DFT results

Crystal & System & Method & Remark & Core-level Hf 4f7/2 binding energy (from the vacuum level of the adsorbate-free surface, calibrated to one measured line) [eV] \\
\hline
fluorinated monoclinic HfO2(001), with 7.6 bridging F per nm² & surface Hf atom (bonded to 3 O and 2 F, and to F of the adsorbate; 1.2 Å below the adsorbate-free surface's top heavy atom) beside reacted NF3 (split into NO (with O from the slab, with no bond to the surface) and 3 × F (on Hf)), coverage 0.95 per nm² & HSE06 ΔSCF on r2SCAN+rVV10 geometries & its lab check passed, but had no case like this; one of several forms of this termination; the surface is metastable, as it has a lower form; its calibration, in a metal, may not carry over; other products may be lower; less sure for a transition metal in a compound & 23.66 \\